{"formula": "PbCdSn2Te4", "sg": "P2/m", "case": "-0.8% uniaxial strain along [001]", "xc": "PET-OMat-S (machine-learned potential)", "remark": "without LO-TO splitting", "highest phonon wavenumber at q = 0 (without LO–TO splitting) [cm⁻¹]": 110}
{"formula": "orthorhombic CuSbSe", "sg": "Pnma", "xc": "PET-OMAD-S (machine-learned potential)", "remark": "without LO-TO splitting", "highest phonon wavenumber at q = 0 (without LO–TO splitting) [cm⁻¹]": 214}